Calculated properties

r²SCAN predicts that an O atom (bonded to 3 In and 1 Zn; 3.39 Å from the defect) at an O vacancy holding two H (charge 0; as two H on metals; the missing O was bonded to 1 In, 1 Ga and 2 Zn; nearest metals Ga at 1.9 Å, Zn at 2.2 Å, In at 2.4 Å, Zn at 2.5 Å and Ga at 3.5 Å) in amorphous InGaZnO4 (cooled at 3 K/ps) (remark: not checked against measurements; a learned potential made the glass; with the core hole its sign may differ) has an initial-state O 1s binding-energy shift (relative to its element's mean in the defect-free film) of -0.10 eV and an initial-state O 1s binding-energy shift (relative to the same atom without the defect) of 0.08 eV.